Calculated properties

Compound  Symmetry  Method  Calculated energy band gap [eV]
WCoN2  P6_3/mmc  DFT (r2SCAN)  0.00
PbW3  Cmcm  DFT (r2SCAN)  0.00